First-principles data

Within r2SCAN+rVV10, orthorhombic CdBaS2 in Pnma, No. 62 is found to have an elastic stiffness C44 of 30.6 GPa, an elastic stiffness C55 of 13.5 GPa and an elastic stiffness C66 of 27.5 GPa.

Within DFT (r2SCAN), orthorhombic NiTaB in Cmcm, No. 63 is found to have an elastic stiffness C11 of 420 GPa, an elastic stiffness C12 of 170 GPa, an elastic stiffness C13 of 217 GPa, an elastic stiffness C22 of 518 GPa, an elastic stiffness C23 of 135 GPa and an elastic stiffness C33 of 479 GPa.

Within DFT (r2SCAN), henmilite (Ca2CuB2O12H12) is found to have an elastic stiffness C45 of 2.8 GPa, an elastic stiffness C46 of -2.8 GPa and an elastic stiffness C56 of 2.5 GPa.

orthorhombic CeAsO4F in Pnma, No. 62 was studied in DFT (r2SCAN), where its elastic stiffness C11 equals 193 GPa, its elastic stiffness C12 equals 36.5 GPa, its elastic stiffness C13 equals 71.0 GPa, its elastic stiffness C22 equals 196 GPa, its elastic stiffness C23 equals 57.3 GPa and its elastic stiffness C33 equals 167 GPa.

orthorhombic Sn2Pr in Cmmm, No. 65 was studied in DFT (r2SCAN), where its elastic stiffness C11 equals 112 GPa, its elastic stiffness C12 equals 38.5 GPa, its elastic stiffness C13 equals 45.1 GPa, its elastic stiffness C22 equals 59.0 GPa, its elastic stiffness C23 equals 42.3 GPa and its elastic stiffness C33 equals 99.6 GPa.

Within DFT (r2SCAN), CaNiCuGe2 in I-4m2 is found to have an elastic stiffness C11 of 169 GPa, an elastic stiffness C12 of 39.7 GPa, an elastic stiffness C13 of 69.9 GPa, an elastic stiffness C33 of 150 GPa, an elastic stiffness C44 of 43.9 GPa and an elastic stiffness C66 of 32.0 GPa.

Ba2Cu(AsO4)2 in C2/m was studied in DFT (r2SCAN), where its elastic stiffness C11 equals 103 GPa, its elastic stiffness C12 equals 43.4 GPa, its elastic stiffness C13 equals 32.6 GPa, its elastic stiffness C22 equals 154 GPa, its elastic stiffness C23 equals 25.4 GPa and its elastic stiffness C33 equals 84.1 GPa.

Within DFT (r2SCAN), rhombohedral Ga5Zn3 in R-3m, No. 166 is found to have an elastic stiffness C11 of 83.4 GPa, an elastic stiffness C12 of 52.1 GPa, an elastic stiffness C13 of 50.0 GPa, an elastic stiffness C33 of 164 GPa, an elastic stiffness C44 of 31.4 GPa and an elastic stiffness C14 of -0.5 GPa.